transition-state theory on rev-vdW-DF2//r2SCAN+rVV10 predicts that the reaction Hf(NMe2)4 → C8H23HfN4* + H* (by C-H scission; Hf(NMe2)4 = tetrakis(dimethylamido)hafnium) at a full inhibitor layer of bis(dimethylamino)dimethylsilane (bound by SiMe2(NMe2)2 → SiC6H17N2* + ½ H2; 2.0 per nm²) on bare Mo(110) (1.54 nm² cell, gas at 10 Pa) (remark: not checked against measurements; a product has no bond to the surface, and might desorb; an unconfirmed saddle; the inhibitors move aside, over an unknown barrier; with estimated vibrations) has a log10 of the reverse rate constant in s⁻¹ (250 °C) of 5.7.
transition-state theory on r2SCAN+rVV10 predicts that the reaction HfCp(NMe2)3 → C11H22HfN3* + H* (by C-H scission; HfCp(NMe2)3 = (cyclopentadienyl)tris(dimethylamido)hafnium) at a full inhibitor layer of 2,2,6,6-tetramethyl-3,5-heptanedione (enol) (bound by Hthd → C11H19O2* + ½ H2; 1.3 per nm²) on clean W(110) surface (surface cell area 1.48 nm², p = 10 Pa) (remark: not checked against measurements; a product has no bond to the surface, and might desorb; with estimated vibrations) has a log10 of the reverse rate constant in s⁻¹ (250 °C) of 9.3.
transition-state theory on rev-vdW-DF2//r2SCAN+rVV10 gives the reaction [C5H7O2]* + Mo(C6H6)2 → [C5H7O2]Mo(C6H6)* + C6H6 at a full inhibitor layer of acetylacetone (enol) (bound by Hacac → C5H7O2* + ½ H2; 3.4 per nm²) on clean TiN(100) (surface cell area 1.78 nm², p = 10 Pa) (remark: not checked against measurements; a higher saddle may lie on the way; a spectator ligand has slipped on or left its metal; an unconfirmed saddle; with estimated vibrations) a log10 of the reverse rate constant in s⁻¹ (250 °C) of -12.3.
transition-state theory on optB88-vdW//r2SCAN+rVV10 predicts that the reaction RuO4 → RuO3* + O* at a full inhibitor layer of benzenethiol (bound by PhSH → C6H5* + S* + ½ H2; 1.9 per nm²) on clean Ru(0001) surface (surface cell area 1.57 nm², p = 10 Pa) (remark: not checked against measurements; other bonds change too; with estimated vibrations) has a log10 of the reverse rate constant in s⁻¹ (250 °C) of -1.8.
transition-state theory on optB88-vdW//r2SCAN+rVV10 predicts that the reaction O-H* + Mo(NtBu)2(NMe2)2 → O-Mo(NtBu)2(NMe2)* + HNMe2 (Mo(NtBu)2(NMe2)2 = bis(tert-butylimido)bis(dimethylamido)molybdenum) at a full inhibitor layer of (dimethylamino)trimethylsilane (bound by SiMe3(NMe2) + H* → SiC3H9* + C2H7N; 2.7 per nm²), less one molecule per cell, on amorphous Al2O3 with 7.2 OH per nm² (1.11 nm² cell, gas at 10 Pa) (remark: not checked against measurements; a surface atom is drawn up, over an unknown barrier; from a constrained structure, not a true saddle; one patch of a glass that a learned potential made; the slab has a lower form; the true top may be higher; with estimated vibrations) has a log10 of the reverse rate constant in s⁻¹ (250 °C) of 7.9.
transition-state theory on HSE06-D3(BJ)//r2SCAN+rVV10 predicts that the reaction Hf(NEtMe)4 → HfC12H32N4(H)* (in which the surface's O-H bond parts, with what it took from the surface in brackets; Hf(NEtMe)4 = tetrakis(ethylmethylamido)hafnium) at a full inhibitor layer of bis(dimethylamino)dimethylsilane (bound by SiMe2(NMe2)2 + H* → SiC4H12N* + C2H7N; 1.7 per nm²) on a-HfO2 (6.7 OH/nm²) (surface cell area 1.19 nm², p = 10 Pa) (remark: not checked against measurements; a product has no bond to the surface, and might desorb; one patch of a glass that a learned potential made; with estimated vibrations) has a log10 of the reverse rate constant in s⁻¹ (250 °C) of 12.8.